t-phase HfO2 (P42/nmc) with 3.12% Cd (cation-site basis) and 1.56% compensating O vacancies (O-site basis), no applied stress, one SQS realization with cell contents Hf31CdO63 by HSE06 on r2SCAN+rVV10 geometries (remark: the same calculation in r2SCAN+rVV10 missed its lab check) → E − E_Pca2_1 57.2 meV per formula unit
reactant complex of the gas-phase reaction Ru(C2H5)Cp(CO)2 + cyclo[OSiH2OSiH2OSiH2OSiH2] → Ru(OSiH2OSiH2OSiH2OSiH2CH2CH3)Cp(CO)2, singlet; second reactant: a molecular model of a siloxane ring of four Si; surface modeled: silica by r2SCAN-D4//ωB97X-D3(BJ) (remark: not checked against measurements) → 298 K enthalpy referenced to the isolated reactants -25.2 kJ/mol
gas-phase reaction Zn(NEt2)2 → ZnH(NEt2) + EtN=CHMe by transition-state theory on ωB97M-V//PBE0-D3(BJ) (remark: not checked against measurements) → log10 of the high-pressure-limit unimolecular rate constant k∞ in s⁻¹ at 200 °C -6.5, log10 of the high-pressure-limit unimolecular rate constant k∞ in s⁻¹ at 300 °C -2.9, log10 of the high-pressure-limit unimolecular rate constant k∞ in s⁻¹ at 400 °C -0.4
the aqueous oxidation of the Si-C bond of Si(OSiH3)3-CH3 (a cluster model of a low-k organosilicate) by H2SO5, 3 further explicit waters, etchant at 1 mol/L, its parts already together, an alternative to the lowest path found, one-step oxidation by LC-ωPBE-D3(BJ)/SMD//B3LYP-D4 (remark: this method missed its lab check) → Gibbs free energy of activation ΔG‡ at 25 °C for the greatest climb from the reactants or any previously reached minimum 205.9 kJ/mol
gaseous Rh(MeCp)(C4H6), name: (butadiene)(methylcyclopentadienyl)rhodium by ωB97M-V//ωB97X-D3(BJ) (remark: the ion is at best metastable) → Rh 4d character of the added electron's orbital after structural rearrangement of the anion 55 %, C 2p character of the added electron's orbital after structural rearrangement of the anion 34 %, Rh 5s character of the added electron's orbital after structural rearrangement of the anion 6 %, RMS orbital radius r_rms of the additional electron in the rearranged negative ion 1.8 Å
aqueous-phase reaction between HF and SiH2(OH)(SnH3) forming SiH2F(OH) and SnH4, 1 M in pure H2O, no dissociation, no explicit solvent waters by LC-ωPBE-D3(BJ)/SMD//B3LYP-D4 (remark: checked against only a few measurements; the continuum hydrates HF too weakly) → reaction free energy at 25 °C -121.6 kJ/mol
the reaction Mo(C6H6)2* → Mo(cyclo[CCHCHCHCHCH])(C6H6)* + H* on Si-terminated Mo3Si(110) by RPBE//rev-vdW-DF2 (remark: this method puts whole depositions too far uphill) → ΔE_r (each adsorbed species calculated separately) -0.58 eV
amorphous In-Ga-O with In:Ga = 1:1, Ga atom (bonded to 5 O; 4.00 Å from the defect) at interstitial H (charge -1; as a hydroxyl; nearest metals Ga at 2.5 Å, In at 2.7 Å, Ga at 2.8 Å, In at 3.1 Å and Ga at 3.3 Å) by r2SCAN (remark: not checked against measurements; a learned potential made the glass; it may ionize in a larger cell; metals trap two of the electrons, and in HSE06 such forms are almost never as stable as charge +1; includes a lasting rearrangement of the glass; without the cell's charged background, about 0.2 eV higher per unit of positive charge; with the core hole its sign may differ) → ΔE_B(Ga 1s, initial state) with respect to the pristine-film Ga average -0.20 eV, initial-state Ga 1s core-level binding energy shift relative to the same atom in the defect-free structure -0.04 eV